DFT results

Q: What does r2SCAN+D3(BJ) give for CuScO2 (space group P-42_1m, No. 113) (remark: doubtful)?
A: The static k value is 27.9.